DFT results

- ScBiTe3 (R3m, no. 160), sheet, 1 layer: SOGGA (remark: doubtful: it includes the strain energy of another functional's geometry) formation energy -0.63 eV per atom
- TaTi3Cu6Ga2 (Cm, no. 8): PBEsol (remark: doubtful: it relaxed to a cell whose proportions differ from the given one's by over 8%) formation energy -0.07 eV per atom
- Sr3Fe2PbO9 (P-3m1, no. 164): r²SCAN formation energy -2.12 eV per atom
- LiSnBr3 (P2_1/m, no. 11): HSE06 formation energy -1.19 eV per atom
- Sc2Co2Si (Immm, no. 71): r²SCAN formation energy -0.52 eV per atom
- MgAl2Se2Te2 (C2, no. 5): PET-OMat-S+D3(BJ) (machine-learned potential) formation energy -0.72 eV per atom
- TaMoAs4 (P2/m, no. 10): r²SCAN formation energy -0.39 eV per atom
- Ca2RuH6 (Fm-3m, no. 225): RPA@r2SCAN formation energy -0.62 eV per atom
- Na2SnI4 (Cmmm, no. 65): r²SCAN formation energy -1.22 eV per atom
- BiSbSeTe2, sheet: PET-MAD-S 1.6+D3(BJ) (machine-learned potential) formation energy -0.23 eV per atom
- MgAlFe2Ni4C2 (I4/mmm, no. 139): r²SCAN (remark: doubtful: a missing or small moment may come from starting with too little spin, or none) formation energy -0.05 eV per atom
- Mo3Se3STe2 (Cm, no. 8): rVV10 formation energy -0.50 eV per atom
- K2NaNbSe4 (I-42m, no. 121): MS2 (remark: doubtful: it includes the strain energy of another functional's geometry) formation energy -1.08 eV per atom
- Ca3Mg3In2Ga (P-62m, no. 189): PBEsol formation energy -0.37 eV per atom
- La4Y4Sc (I4/mmm, no. 139): PBEsol formation energy 0.04 eV per atom
- WNi3 (I4/mmm, no. 139): optB86b-vdW (remark: doubtful: it includes the strain energy of another functional's geometry) formation energy -0.09 eV per atom
- CuGe2As3 (Imm2, no. 44): PET-OMAD-S (machine-learned potential) formation energy -0.01 eV per atom
- Ga2Al2NP3 (R3m, no. 160): mBEEF (remark: doubtful: it includes the strain energy of another functional's geometry) formation energy -0.57 eV per atom
- Ca2LaTaO6 (C2/m, no. 12): vdW-DF-C09 (remark: doubtful: it includes the strain energy of another functional's geometry) formation energy -3.39 eV per atom
- Ag2CuSnSe4 (I-42m): HSE06 (remark: doubtful: it includes the strain energy of another functional's geometry) formation energy -0.26 eV per atom
- Hf5ZrFeSn2 (Amm2, no. 38): HSE06 formation energy -0.23 eV per atom
- Ba2SiGeTe6 (P1): PBEsol formation energy -0.69 eV per atom
- La2OS2 (Cmc21): r2SCAN+D4 (remark: doubtful: it includes the strain energy of another functional's geometry) formation energy -3.07 eV per atom
- Ti2GaGe3 (Amm2, no. 38): LDA (remark: doubtful: it includes the strain energy of another functional's geometry) formation energy -0.54 eV per atom